Simulation summary

- CdSnSeTe (Pm): rVV10 heat of formation -0.4 eV per atom
- NiF2 (P42/mnm), on the lattice of MnF2: HSE03 computed E_g 5.5 eV
- Ga8P5As3 (Pm): PBEsol (remark: doubtful: it includes the strain energy of another functional's geometry) heat of formation -0.3 eV per atom
- Al4Ni3 (C2/m), -2.4% strain along [100], no Poisson relaxation: PBEsol electronic density of states near the Fermi level (within about 0.2 eV) 0.482 states/eV per atom, E_strained − E_unstrained 3.579 meV/atom, uniaxial stress (tension positive) -3.470 GPa
- AgLiClBr (P4/mmm): MACE-MPA-0 (machine-learned potential) heat of formation -1.1 eV per atom
- GaBNP (P3m1), lattice fixed to that of InBNP: PBEsol incompressibility 73 GPa
- AlScO3 (R3c), +2.4% uniaxial deformation along [11-20]: PBE length of lattice vector a 5.108 Å, c lattice constant 13.26 Å, ρ 3.925 g/cm^3, average nearest-neighbor distance 1.932 Å, minimum first-shell coordination distance d_min of Al 1.886 Å, distance from Al to its farthest first-shell neighbor 2.022 Å; vs measured: unstrained AlScO3 (perovskite, Pnma): density = 4.28 g/cm³
- AlB3N4 (R3m): PBE (remark: doubtful) orientationally averaged effective hole mass (harmonic average) 0.907 m0
- V4SrCs2O12 (P4/mmm): r2SCAN computed lowest direct band-gap energy E_dir 2.957 eV
- GeSi3C4 (P3m1), +1.5% biaxial strain in the (0001) plane: HSE06@PBE computed lowest direct band-gap energy E_dir 4.291 eV
- InAuMn2 (P4/mmm), +1% biaxial strain parallel to (110): PBE net spin moment 0.0 μB per atom
- ordered Ge0.5Si0.5O2 (Pmn21), +0.8% biaxial strain parallel to (001): PBEsol orientationally averaged effective hole mass (harmonic average) 1.291 m0, E_strained − E_unstrained 1.595 meV/atom, mean in-plane stress σ_∥ (positive = tensile) 3.797 GPa
- ordered Sn0.25Ge0.75 (R3m), -1% biaxial strain parallel to (0001): SevenNet-0 (machine-learned potential) V/N 27 Å³ per atom
- Bi2Mg2Ca (P-3m1): RPBE C13 17.12 GPa, C33 56.79 GPa, C44 22.20 GPa, Hill-averaged Poisson ratio 0.232, speed of sound (longitudinal, polycrystalline) 3.435 km s⁻¹, aggregate shear-wave velocity V_S 2.029 km s⁻¹
- InAlS3 (R3c): SevenNet-0 (machine-learned potential) V/N 20 Å³ per atom
- ordered Sr0.5Ca0.5Te (R-3m): HSE06@PBE computed lowest direct band-gap energy E_dir 3.299 eV
- Hf2CaBaO6 (Fm-3m): vdW-DF-cx electron effective mass 0.48 m0
- In3Sc2YN6 (Imm2): PBEsol electron effective mass 0.26 m0
- ordered Ga0.75Al0.25As (P3m1), +0.75% uniaxial deformation along [0001]: GFN1-xTB (tight binding) E_strained − E_unstrained 0.437 meV/atom, uniaxial stress (tension positive) 0.785 GPa
- Na2MgSiO4 (C2221): MACE-MPA-0 (machine-learned potential) lowest zone-centre optic mode frequency (negative when imaginary) 57.01 cm⁻¹
- ordered Ti0.5Hf0.5O2 (Cmmm): HSE06 computed lowest direct band-gap energy E_dir 3.883 eV
- Ti2Si (R-3m): rev-vdW-DF2 V/N 17 Å³ per atom
- SiF4 (I4/mmm), at 2 GPa: MS2 computed lowest direct band-gap energy E_dir 7.358 eV
- Fe3CoPtNi (P4mm): EAM (force field) (remark: doubtful: it relaxed to a cell whose proportions differ from the given one's by over 8%) incompressibility 194 GPa
- FeCo7 (Fmmm), -3% biaxial strain in the (010) plane, other dimensions held: PBE average nearest-neighbor distance 2.406 Å, minimum first-shell coordination distance d_min of Fe 2.422 Å, distance from Fe to its farthest first-shell neighbor 2.466 Å
- Zn2MgO3 (Cmc21), +1% biaxial strain parallel to (010): PET-OMAD-S+D3(BJ) (machine-learned potential) E_strained − E_unstrained 1.292 meV/atom, mean in-plane stress σ_∥ (positive = tensile) 1.788 GPa
- Sr2TiNbO6 (P4/mmm): PBE electronic density of states near the Fermi level (within about 0.2 eV) 0.204 states/eV per atom
- WTa (Cmmm): PET-MAD-S 1.6 (machine-learned potential) V/N 17 Å³ per atom
- ZnCdAsI (R3m): r2SCAN computed E_g 0.2 eV
- rocksalt HfN (Fm-3m): PBEsol electronic density of states near the Fermi level (within about 0.2 eV) 0.311 states/eV per atom, Fermi-surface average of v_F 10.78 10⁵ m/s
- YBa2Cu3O7 (Pmmm), +1% uniaxial strain along [100]: r2SCAN distance from Y to its farthest first-shell neighbor 2.400 Å, average strain perpendicular to the loading direction -0.348 %
- WSiC2 (P3m1), +0.75% biaxial strain in the (0001) plane: MACE-MPA-0 (machine-learned potential) V/N 12 Å³ per atom